Computed values

Compound; Space group; Method; Result
PrPdIn₂; I4mm; r2SCAN; "imaginary part of the dielectric constant due to interband transitions at 0.5 eV 73; imaginary part of the dielectric constant due to interband transitions at 0.75 eV 42; imaginary part of the dielectric constant due to interband transitions at 1 eV 36; imaginary part of the dielectric constant due to interband transitions at 1.25 eV 31; imaginary part of the dielectric constant due to interband transitions at 1.5 eV 28; imaginary part of the dielectric constant due to interband transitions at 2 eV 23"
CrGeON; P4/mmm; r2SCAN; "imaginary part of the dielectric constant due to interband transitions at 3 eV 5.1; imaginary part of the dielectric constant due to interband transitions at 5 eV 10"
CaSc₃Al₈; R3m; r2SCAN; "imaginary part of the dielectric constant due to interband transitions at 0.5 eV 73; imaginary part of the dielectric constant due to interband transitions at 0.75 eV 35; imaginary part of the dielectric constant due to interband transitions at 1 eV 23; imaginary part of the dielectric constant due to interband transitions at 1.25 eV 24; imaginary part of the dielectric constant due to interband transitions at 1.5 eV 26; imaginary part of the dielectric constant due to interband transitions at 2 eV 34"
La2BiN; P4/nmm; r²SCAN+rVV10; "imaginary part of the dielectric constant due to interband transitions at 3 eV 12; imaginary part of the dielectric constant due to interband transitions at 5 eV 8.8"
Ba₂ZnGa₃; Cm; r2SCAN; "imaginary part of the dielectric constant due to interband transitions at 0.5 eV 24; imaginary part of the dielectric constant due to interband transitions at 0.75 eV 15; imaginary part of the dielectric constant due to interband transitions at 1 eV 16; imaginary part of the dielectric constant due to interband transitions at 1.25 eV 18; imaginary part of the dielectric constant due to interband transitions at 1.5 eV 24; imaginary part of the dielectric constant due to interband transitions at 2 eV 24"
pyrite-type PdSe₂; -; r2SCAN; "imaginary part of the dielectric constant due to interband transitions at 0.5 eV 87; imaginary part of the dielectric constant due to interband transitions at 0.75 eV 42; imaginary part of the dielectric constant due to interband transitions at 1 eV 21; imaginary part of the dielectric constant due to interband transitions at 1.25 eV 13; imaginary part of the dielectric constant due to interband transitions at 1.5 eV 9.1; imaginary part of the dielectric constant due to interband transitions at 2 eV 11"
Ca₂GaAl₂; C2/m; r2SCAN; "imaginary part of the dielectric constant due to interband transitions at 0.5 eV 29; imaginary part of the dielectric constant due to interband transitions at 0.75 eV 22; imaginary part of the dielectric constant due to interband transitions at 1 eV 27; imaginary part of the dielectric constant due to interband transitions at 1.25 eV 26; imaginary part of the dielectric constant due to interband transitions at 1.5 eV 26; imaginary part of the dielectric constant due to interband transitions at 2 eV 22"
CeCoPH; P4/nmm; r2SCAN; "imaginary part of the dielectric constant due to interband transitions at 3 eV 8.8; imaginary part of the dielectric constant due to interband transitions at 5 eV 9.2"